Simulation summary

| Compound | Symmetry | Theory | Occupation n_6s per Tl atom | Centre of gravity of the occupied Tl 6s states with respect to the top of the valence band [eV] | Occupation n_6p per Tl atom | Occupation n_5s per Sb atom | Centre of gravity of the occupied Sb 5s states with respect to the top of the valence band [eV] | Occupation n_5p per Sb atom |
|---|---|---|---|---|---|---|---|---|
| Fr2TlSbBr6 | Fm-3m | r2SCAN+rVV10 | 1.9 | -4.96 | 1.0 | 1.9 | -8.84 | 2.2 |